DFT (LDA) predicts that the (100) surface plane of ErTiGe (P4/nmm) (4.0 Å thick layer) has a net magnetic moment μ of 1.12 μ_B/atom.

DFT-r2SCAN gives the (110) surface plane of CoPt8 (I4/mmm) (17.5 Å thick layer) a net magnetic moment μ of 0.45 μ_B/atom.